compound & symmetry & system & experimental value & theory & calculated band gap [eV] \\
\hline
GaAlBP3 & C2221 & +3% shear strain between [010] and [001] & - & DFT-PBE & 1.2 \\
half-Heusler LiCdP & F-43m, cubic & - & band gap = 1.3 eV (half-Heusler) & DFT-PBE & 0.7 \\